First-principles data

## 2H-tin disulfide (space group P3̄m1, no. 164)
r²SCAN0 results
theoretical bandgap: 3.32 eV
experiment: band gap 2.2 eV (n-type)

## monoclinic SnGeS₂Se₂ (space group Cm, no. 8)
AK13 results
remark: doubtful
electron effective mass m*: 0.58 mₑ

## Sc4BiSe3 (space group Pmmm)
DFT-PBEsol results
volume per atom: 21.3 Å3/atom

## cubic iron palladium (FePd) (space group Pm3̄m, no. 221)
EAM (force field) results
remark: not the ground state; without LO-TO splitting
highest-frequency Γ mode without LO–TO splitting: 226 cm-1

## half-Heusler TiNiPb (space group F-43m)
DFT-PBEsol results
remark: without LO-TO splitting
highest-frequency Γ mode without LO–TO splitting: 237 cm-1

## tetragonal Cu₆SbVTe₈ (space group P4̄m2, no. 115)
DFT-r2SCAN results
density: 6.439 g cm⁻³
mean NN distance: 2.614 Å
a-axis lattice constant: 8.316 Å
c-axis lattice parameter: 5.872 Å
mean Sb-site bond distance (CN = 10): 2.908 Å

## tetragonal Ru₂Cu₇Al₃ (space group I4̄m2, no. 119)
BEEF-vdW results
electronic density of states near the Fermi level (within about 0.4 eV): 0.446 states/eV per atom
spin polarisation near the Fermi level: -4.88 %
maximum site-projected spin moment: 0.296 μ_B

## tetragonal Ta₈Sn (space group I4/mmm, no. 139)
PET-OMat-S (machine-learned potential) results
shear modulus (VRH average): 55.67 GPa
polycrystalline Young's modulus (Hill): 150.5 GPa
second-order elastic constant C11: 213.5 GPa
second-order elastic constant C12: 158.9 GPa
second-order elastic constant C13: 137.0 GPa
second-order elastic constant C33: 229.7 GPa